Calculated properties

When the band of the umbrella of CH3 bonded to Si (2 modes per cell) at the reacting site after the step O-H* + SiMe3(OMe) → O-SiMe2(OMe)* + CH4 on Q³ α-cristobalite SiO$_2$(101) surface (4.9 SiOH nm⁻²) (1.6 nm² cell) is calculated with rev-vdW-DF2 (remark: such values missed their lab check in r2SCAN+rVV10; the product may have lower forms), the intensity-weighted ⟨ν̃_harm⟩ is 1251 cm^-1. When the band of the O-H stretch of OH bonded to Hf (one mode per cell) at the reacting site before the step O-H* + SiMe3(NMe2) → O-SiMe3* + HNMe2 on amorphous HfO2 with 6.7 OH per nm² (1.2 nm² cell) is calculated with r2SCAN+rVV10 (remark: such values missed their lab check in r2SCAN+rVV10; one small patch, and a learned potential made the glass), the harmonic vibrational frequency is 3841 cm^-1, the anharmonicity-corrected wavenumber (Morse model) is 3654 cm^-1 and the harmonic wavenumber after deuteration (H → D) is 2796 cm^-1.